Computed values

crystal; space group; method; remark; mixing enthalpy with respect to Amm2 Al4AsSb3 and Amm2 In4AsSb3 [meV atom⁻¹]
Al2In2AsSb3; Amm2; PBE0; doubtful: it includes the strain energy of another functional's geometry; 4.564